Calculated properties

MoNi [Pmma]; HISS; calculated band gap: 0.00 eV
MgS2 [Pa-3], +2% biaxial strain in the (001) plane, other dimensions held; evGW@r²SCAN; calculated band gap: 4.71 eV
TaW3Mo4 [Pmmm], +0.75% biaxial strain in the (100) plane; OFR2; calculated band gap: 0.00 eV
MgAg2GeS4 [P-42m], lattice fixed to that of MgAg2SnS4; r²SCAN; calculated band gap: 0.87 eV
α-ditantalum carbide [P-3m1]; LAK; calculated band gap: 0.00 eV [experimental value: band gap = 0 eV (a metal, no gap)]
SrKTlO2 [C2/m]; vdW-DF-C09; calculated band gap: 1.99 eV
CaCo2Si2 [I4/mmm], biaxially strained by +1.2% in the (001) plane; LDA; calculated band gap: 0.00 eV
Au2Pd2In [C2/m], on the lattice of Au2Cu2In; HSE06; calculated band gap: 0.00 eV
FeAlO4 [P21/c], on the lattice of RuAlO4; HSE12s; calculated band gap: 0.00 eV
HfZrNiSi3 [Amm2], lattice fixed to that of HfTiNiSi3; HSE06; calculated band gap: 0.00 eV
Be2Zn3S4Se [I-4m2], +3.6% [100]/[001] shear strain; GW (G0W0 from r²SCAN); calculated band gap: 4.15 eV
ZnMoN2 [P63mc], biaxially strained by +1% in the (10-10) plane; HSE06 (remark: doubtful); calculated band gap: 0.46 eV
LiTiRhGe [F-43m], lattice fixed to that of LiHfRhGe; revPBE0; calculated band gap: 2.42 eV
CaPb2SnTe4 [P4/mmm]; HSE06; calculated band gap: 1.09 eV
Mg3MoO6 [R3]; HSE06; calculated band gap: 3.85 eV
AsP3 [R3]; DD-r²SCANH+SOC; calculated band gap: 1.58 eV
CsAuF6 [R-3m], -0.5% biaxial strain in the (0001) plane; PBEsol+D3(BJ); calculated band gap: 2.09 eV
VPd7 [I4/mmm], +2% uniaxial strain along [110]; TASK; calculated band gap: 0.00 eV
barium zinc oxide [P3121], [0001] axis strained uniaxially by -3.6%; HSE06; calculated band gap: 4.09 eV
ScIn2BN4 [C2/m]; HSE06; calculated band gap: 1.25 eV
Sc6As2PSe3 [C2/m]; AM05; calculated band gap: 0.00 eV
In3Al2GaSb6 [P31m]; revTPSS; calculated band gap: 0.27 eV
InAl2B2N5 [Imm2], +3% [001] uniaxial strain, lateral dimensions fixed; HSE06; calculated band gap: 3.20 eV
MgCdSSe [P3m1], at p = 2 GPa; HSE06; calculated band gap: 2.50 eV
InSnI2Br [Cm]; PBEsol; calculated band gap: 1.16 eV
barium acetylide [C2/c]; r²SCANh+SOC; calculated band gap: 3.06 eV
B2NAs [P-4m2], +1.6% [001] uniaxial strain, lateral dimensions fixed; HSE06; calculated band gap: 0.71 eV
SnSi2P3 [P1]; HISS; calculated band gap: 1.06 eV
InAl3P2Sb2 [Cm], biaxially strained by +2% in the (001) plane; evGW@r²SCAN; calculated band gap: 1.76 eV
Mg2NaAlTe4 [I-42m], on the lattice of Mg2AgAlTe4; DD-PBE0; calculated band gap: 3.71 eV
ordered Hf0.5Zr0.5S2 [P2/m], -3% [010] uniaxial strain, lateral dimensions fixed; HSE06+D3; calculated band gap: 1.46 eV
ZnAsP [I212121]; HISS+SOC; calculated band gap: 1.60 eV